Calculated properties

- a-InGaZnO4, In atom (bonded to 5 O; to 6 O without the defect; 2.81 Å from the defect) at an O vacancy holding one H (charge -1; as H on metal; the missing O was bonded to 1 In, 1 Ga and 1 Zn; nearest metals In at 1.5 Å, Ga at 1.6 Å, Ga at 2.6 Å, Ga at 3.5 Å and Ga at 3.6 Å): LAK on r²SCAN geometries (remark: such values missed their lab check, which had only other elements; a learned potential made the glass; the structure isn't a minimum in HSE06; metals trap two of the electrons, and in HSE06 such forms are almost never as stable as charge +1) quadrupole coupling C_Q of ¹¹⁵In 309 MHz